Computed values

* Ti7TaN8 (Fm-3m): r²SCAN imaginary part of the dielectric constant due to interband transitions at 3 eV 2.0, imaginary part of the dielectric constant due to interband transitions at 5 eV 5.2
* La3Ag4Ga2 (C2/m): r²SCAN imaginary part of the dielectric constant due to interband transitions at 0.5 eV 63, imaginary part of the dielectric constant due to interband transitions at 0.75 eV 54, imaginary part of the dielectric constant due to interband transitions at 1 eV 37, imaginary part of the dielectric constant due to interband transitions at 1.25 eV 27, imaginary part of the dielectric constant due to interband transitions at 1.5 eV 21, imaginary part of the dielectric constant due to interband transitions at 2 eV 13
* MgAl5S8 (F-43m): r²SCAN imaginary part of the dielectric constant due to interband transitions at 3 eV 0.88, imaginary part of the dielectric constant due to interband transitions at 5 eV 2.8
* PtAu2Sn2Ge2 (C2/m): r²SCAN imaginary part of the dielectric constant due to interband transitions at 0.5 eV 62, imaginary part of the dielectric constant due to interband transitions at 0.75 eV 50, imaginary part of the dielectric constant due to interband transitions at 1 eV 48, imaginary part of the dielectric constant due to interband transitions at 1.25 eV 42, imaginary part of the dielectric constant due to interband transitions at 1.5 eV 35, imaginary part of the dielectric constant due to interband transitions at 2 eV 23
* MgSi (P21/m): r²SCAN imaginary part of the dielectric constant due to interband transitions at 0.5 eV 14, imaginary part of the dielectric constant due to interband transitions at 0.75 eV 13, imaginary part of the dielectric constant due to interband transitions at 1 eV 17, imaginary part of the dielectric constant due to interband transitions at 1.25 eV 18, imaginary part of the dielectric constant due to interband transitions at 1.5 eV 23, imaginary part of the dielectric constant due to interband transitions at 2 eV 21
* CH3NH3InI3 (Pm): r²SCAN+rVV10 imaginary part of the dielectric constant due to interband transitions at 0.5 eV 0.00, imaginary part of the dielectric constant due to interband transitions at 0.75 eV 0.00, imaginary part of the dielectric constant due to interband transitions at 1 eV 0.00, imaginary part of the dielectric constant due to interband transitions at 1.25 eV 0.00, imaginary part of the dielectric constant due to interband transitions at 1.5 eV 0.00, imaginary part of the dielectric constant due to interband transitions at 2 eV 0.84
* Nb2NiIr5 (Amm2): r²SCAN imaginary part of the dielectric constant due to interband transitions at 0.5 eV 87, imaginary part of the dielectric constant due to interband transitions at 0.75 eV 46, imaginary part of the dielectric constant due to interband transitions at 1 eV 35, imaginary part of the dielectric constant due to interband transitions at 1.25 eV 29, imaginary part of the dielectric constant due to interband transitions at 1.5 eV 31, imaginary part of the dielectric constant due to interband transitions at 2 eV 32
* TiNb5 (Cmmm): r²SCAN imaginary part of the dielectric constant due to interband transitions at 3 eV 17, imaginary part of the dielectric constant due to interband transitions at 5 eV 16
* BaRu4Sn6 (I-42m): r²SCAN imaginary part of the dielectric constant due to interband transitions at 3 eV 18, imaginary part of the dielectric constant due to interband transitions at 5 eV 9.8
* EuZn5 (P6/mmm): r²SCAN imaginary part of the dielectric constant due to interband transitions at 0.5 eV 113, imaginary part of the dielectric constant due to interband transitions at 0.75 eV 54, imaginary part of the dielectric constant due to interband transitions at 1 eV 24, imaginary part of the dielectric constant due to interband transitions at 1.25 eV 15, imaginary part of the dielectric constant due to interband transitions at 1.5 eV 19, imaginary part of the dielectric constant due to interband transitions at 2 eV 23
* Ca5Ag6In (Immm): r²SCAN imaginary part of the dielectric constant due to interband transitions at 3 eV 3.5, imaginary part of the dielectric constant due to interband transitions at 5 eV 3.4
* NaAg4Br6 (Amm2): r²SCAN+rVV10 imaginary part of the dielectric constant due to interband transitions at 3 eV 0.08, imaginary part of the dielectric constant due to interband transitions at 5 eV 4.8